According to rSCAN, VCoSi (F-43m, #216) has a formation enthalpy of -0.55 eV/atom. At the MACE-MPA-0 (machine-learned potential) level, Na₂SnCAsO₇ (P2₁/m, #11) shows a formation enthalpy of -1.68 eV/atom. According to PET-OMat-S (machine-learned potential), Y₃Sc₃FeSb₂ (Amm2, #38) has a formation enthalpy of -0.59 eV/atom. At the PET-OMAD-S (machine-learned potential) level, LaYPt4Si4 (Cmmm) shows a formation enthalpy of -1.07 eV/atom.